First-principles data

At the LDA level, tetragonal SrAgAs (I41md, #109) shows a density of states N(E) averaged over approximately E_F ± 0.2 eV of 0.188 states/eV per atom.
At the PBEsol level, RbNiO6I (P312) shows a lowest optical phonon frequency at Γ (imaginary shown as negative) of 68.94 1/cm.
At the GW (G0W0 from HSE06) level, trigonal Hg2Mg2SSe3 (P3m1, #156) shows a calculated E_gap of 1.49 eV.
Experimentally, unstrained AlN (P63mc) has a refractive index of 2.2. According to HSE06+BSE, wurtzite aluminium nitride (+2.25% shear strain between [11-20] and [1-100]) has a 589 nm refractive index with excitonic contributions included of 2.211.